Computed values

r²SCAN+rVV10 gives the reaction SiPh(OMe)3 → SiPh(OMe)2* + OMe* (SiPh(OMe)3 = trimethoxy(phenyl)silane) on OH-terminated amorphous HfO2 (6.7 OH nm⁻²) (in-plane cell area 1.19 nm²) (remark: this method missed its lab check on barriers; a lower path may exist; a proton moves first, over the path's highest saddle; one patch of a glass that a learned potential made) a transition-state energy of a proton's move on adsorption (relative to the separated reactants) of -1.15 eV.